First-principles data

r²SCAN+rVV10 predicts that the reaction O-H* + AlCl3 → O-AlCl2* + HCl at a full inhibitor layer of (dimethylamino)trimethylsilane (bound by SiMe3(NMe2) + H* → SiC3H9* + C2H7N; 0.7 per nm²) on methylated amorphous SiO2 with 2.8 × 10¹⁴ Si-CH3/cm² and 1.4 × 10¹⁴ OH/cm² (SiOCH model) (1.45 nm² surface unit cell) (remark: not checked against measurements; from a constrained structure, not a true saddle; one patch of a glass that a learned potential made; the slab may have a lower form) has an energy of the transition state with respect to the separated reactants of 0.60 eV, an activation barrier from the adsorbed state of 1.81 eV and a transition-state destabilization by the inhibitor (positive if raised), inhibited minus uninhibited surface at their respective best sites of 1.26 eV.